Crystal; Space group; System; Functional; Remark; Result
CuSn3O4; I4mm; -; r2SCAN+D3(BJ); -; E_f -1.2 eV atom⁻¹
InGa4As2Sb3; Cm; Se substituting for Sb (next to 4 Ga), 1 in 9; r2SCAN+D4; doubtful; energy of substitution 0.0 eV
Ba3Sr2In4; P-3m1; (10-11) surface, 9.2 Å film; HSE06 hybrid DFT; -; E_vac − E_F 2.7 eV
Fe2PdNi6; C2/m; -; r2SCAN meta-GGA; -; total magnetic moment per atom 1.2 μB/atom
Be12Mo; I4/mmm; neutral Mo(Be) (12-fold site), 52-site supercell; HSE06 hybrid DFT; -; DOS within ~0.4 eV of E_F 0.169 states/eV per atom
MoAlGe; Fmm2; -; r2SCAN+rVV10; -; volume 15 Å³/atom
NiAu7; Fm-3m; -; r2SCAN+SOC; doubtful; DOS within ~0.4 eV of E_F 0.477 states/eV per atom
La2Lu2Co2Sn5; Cm; -; HSE06 hybrid DFT; -; calculated band gap E_g 0.0 eV
Au4Cu4Sn; I4/m; (001) surface, 6.5 Å film; r2SCAN meta-GGA; -; E_vac − E_F 4.7 eV
LiSn3BiTe5; R3m; -; DFT (PBEsol); -; E_f -0.4 eV atom⁻¹
TiRu2NiAl2; P4mm; Hf(Ti), 1 in every 4 substituted; r2SCAN+SOC; -; energy of substitution 0.3 eV
W2N3; Cm; Sn(W) (site 1 of 3), 1 in every 12 substituted; DFT (PBEsol); -; energy of substitution 7.5 eV